Computed values

TiAl3 (I4/mmm, No. 139), titanium-site magnesium (Mg_Ti) by r²SCAN -> Bader charge of Mg 1.58 e, magnetic moment of Mg 0.0 μB, relaxation volume 5.9 Å³, shortest Mg-Al distance 2.76 Å
gaseous bis(N,N'-diisopropylacetamidinato)magnesium (Mg(iPr-amd)2), Mg atom (bonded to 4 N), isolated gas-phase molecule by r²SCAN on r²SCAN+rVV10 geometries -> Bader charge of Mg (ground state) 1.65 e, Bader charge of Mg (with the core hole, counting its charge) 2.19 e
Rh (Fm-3m, No. 225), cleavage fracture on a (111) plane decorated with Mg_Rh substitutional defects, 4.0 Mg atoms/nm² (1 per 4 primitive surface cells), charge-neutral supercell, cleaved between atomic layers 2.19 Å apart, Mg on the relaxed cleavage surface by r²SCAN -> Bader charge of Mg 1.51 e, shortest Mg-Rh distance 2.707 Å, height of Mg above the outermost host atom 0.33 Å
Cu (Fm-3m, No. 225), cleavage fracture on a (111) plane decorated with Mg_Cu substitutional defects, Γ_Mg = 4.52 nm⁻² (1 per 4 primitive 2D cells), cell charge q = 0, cleavage between atomic planes spaced by 2.06 Å, pre-cleavage state with Mg in the host by r²SCAN -> Bader charge of Mg 1.52 e, shortest Mg-Cu distance 2.527 Å, expansion normal to the sheet 0.14 Å
MgO (Fm-3m, No. 225), interstitial hydrogen (H_i), charge -1, atom: Mg with 1 H at 1.76 Å and 6 O at 2.14 to 2.25 Å, 1.8 Å from the defect by r²SCAN -> Bader charge of Mg (ground state) 1.67 e, change in the Bader charge of Mg (from the perfect crystal) 0.00 e
Mo(110) surface with a 1/2 ML (2×1) oxygen overlayer in threefold sites, Mg atom (bonded to 6 C, and to 2 O of the surface) of intact adsorbed MgCp2, surface concentration Γ = 0.89 nm⁻² by r²SCAN on r²SCAN+rVV10 geometries (remark: partly dissociated, with a bond stretched by over 18%) -> Bader charge of Mg (ground state) 1.67 e, Bader charge of Mg (with the core hole, counting its charge) 2.12 e, adsorbate's gain of Bader electrons with the core hole (which overstates the charge transfer) 0.53
an extra Mg atom in amorphous MgAl2O4, charge +2, mean over cells by r²SCAN (remark: a learned potential made the glass) -> Bader charge of Mg (at the transition state of migration) 1.75 e, net spin moment (at the transition state of migration) 0 μB, distance from Mg to its nearest atom (at the transition state of migration) 1.92 Å, strain energy of the glass (at the transition state of migration) 4.10 eV
WC (P-6m2, No. 187), interstitial magnesium diffusion by r²SCAN -> Bader charge of Mg (at the transition state) 1.48 e, magnetic moment of Mg (at the transition state) 0.0 μB, relaxation volume (at the transition state) 14.7 Å³, shortest Mg-C distance (at the transition state) 1.97 Å, shortest Mg-W distance (at the transition state) 2.24 Å
one Mg atom on a free-standing GaSe monolayer missing one Se atom from its upper face, adsorbed from above by r²SCAN+rVV10 -> Bader charge of Mg 1.36 e, Hirshfeld moment of Mg 0.00 μB, net spin moment 0 μB, shortest Mg-Ga distance 2.57 Å, shortest Mg-Se distance 2.72 Å
alpha-Al2O3 (R-3c, No. 167), magnesium–fluorine defect pair (Mg_Al–F_O), charge 0, atom: Mg with 5 O at 1.93 to 2.07 Å and 1 F at 1.98 Å, part of the defect by r²SCAN -> Bader charge of Mg (ground state) 1.66 e
α-quartz SiO2, magnesium–carbon defect pair (Mg_Si–C_Si), charge -2, atom: Mg with 4 O at 1.89 to 1.93 Å, part of the defect by r²SCAN -> Bader charge of Mg (ground state) 1.67 e
Al3Sc (Pm-3m, No. 221), vacancy-mediated magnesium diffusion, on the Al sublattice, in a pair with one Al vacancy by r²SCAN -> Bader charge of Mg (at the transition state) 1.41 e, magnetic moment of Mg (at the transition state) 0.0 μB, relaxation volume (at the transition state) 8.5 Å³, shortest Mg-Al distance (at the transition state) 2.87 Å, shortest Mg-Sc distance (at the transition state) 2.94 Å
monoclinic HfO2 (P21/c), Mg on Hf's site, charge 0, atom: Mg with 7 O at 2.03 to 2.33 Å, part of the defect by r²SCAN -> Bader charge of Mg (ground state) 1.71 e
Mg_Ti substitutional defect in amorphous Ti42Si8N50, average over sites by r²SCAN (remark: a learned potential made the glass) -> Bader charge of Mg 1.70 e, Bader volume of Mg 5.0 Å³, magnetic moment of Mg 0.0 μB, distance from Mg to its nearest atom 2.03 Å
CoSi2 (Fm-3m, No. 225), silicon-site magnesium (Mg_Si) by r²SCAN -> Bader charge of Mg 1.59 e, magnetic moment of Mg 0.0 μB, relaxation volume 6.7 Å³, shortest Mg-Co distance 2.41 Å, shortest Mg-Si distance 2.70 Å
single Mg atom on free-standing graphene with a 3-atom vacancy cluster (trivacancy), where the adatom comes to rest by r²SCAN+rVV10 -> Bader charge of Mg 1.66 e, Hirshfeld moment of Mg 0.00 μB, net spin moment 0 μB, shortest Mg-C distance 2.03 Å
AlN (P63mc, No. 186), cleavage fracture on a (10-10) plane decorated with Mg_Al substitutional defects, wurtzite-type, Mg sheet concentration 1.62 nm⁻², i.e. 1 per 4 (1×1) cells of the plane, no net charge, interplanar gap of 1.79 Å at the cut, each half ending in Al and N, Mg inside the crystal prior to cleavage by r²SCAN -> Bader charge of Mg 1.61 e, shortest Mg-N distance 2.007 Å, magnetic moment of Mg 0.01 μB, expansion normal to the sheet 0.06 Å
anatase (TiO2), titanium-site magnesium (Mg_Ti), charge 0, atom: Mg with 6 O at 1.94 to 2.51 Å, part of the defect by r²SCAN (remark: metastable, as the same atoms form a lower defect) -> Bader charge of Mg (ground state) 1.69 e
Mg_Ta substitutional defect in amorphous Cu50Ta50, average over sites by r²SCAN (remark: a learned potential made the glass) -> Bader charge of Mg 1.56 e, Bader volume of Mg 5.3 Å³, magnetic moment of Mg 0.0 μB, distance from Mg to its nearest atom 2.54 Å
TiC (Fm-3m, No. 225), interstitial magnesium diffusion by r²SCAN -> Bader charge of Mg (in the lowest state) 1.23 e, magnetic moment of Mg (in the lowest state) 0.0 μB, relaxation volume (in the lowest state) 19.1 Å³, shortest Mg-C distance (in the lowest state) 2.12 Å, shortest Mg-Ti distance (in the lowest state) 2.34 Å
interstitially incorporated Mg in amorphous Ta50N32O18, geometry-optimized from the largest cavities, site average by r²SCAN (remark: a learned potential made the glass) -> Bader charge of Mg (at rest) 1.74 e, Bader volume of Mg (at rest) 5.2 Å³, magnetic moment of Mg (at rest) 0.0 μB, distance from Mg to its nearest atom (at rest) 1.97 Å
NH2/H-terminated Si(100)-(2×1) (one of each per dimer, all NH2 on the same side of the dimer row), Mg atom (bonded to 7 C, and to 2 N of the surface) of intact adsorbed MgCp2, surface concentration Γ = 0.85 nm⁻² by r²SCAN on r²SCAN+rVV10 geometries (remark: partly dissociated, with a bond stretched by over 18%) -> Bader charge of Mg (ground state) 1.67 e, Bader charge of Mg (with the core hole, counting its charge) 2.07 e, adsorbate's gain of Bader electrons with the core hole (which overstates the charge transfer) 0.21
WSi2 (I4/mmm, No. 139), vacancy-mediated magnesium diffusion, on the Si sublattice, in a pair with one Si vacancy by r²SCAN -> Bader charge of Mg (in the lowest state) 1.58 e, magnetic moment of Mg (in the lowest state) 0.0 μB, relaxation volume (in the lowest state) 3.0 Å³, shortest Mg-Si distance (in the lowest state) 2.56 Å, shortest Mg-W distance (in the lowest state) 2.62 Å
one Mg atom on suspended single-layer h-BN with a double vacancy, where the adatom comes to rest by r²SCAN+rVV10 -> Bader charge of Mg 1.67 e, Hirshfeld moment of Mg 0.00 μB, net spin moment 0 μB, shortest Mg-N distance 1.89 Å, shortest Mg-B distance 2.43 Å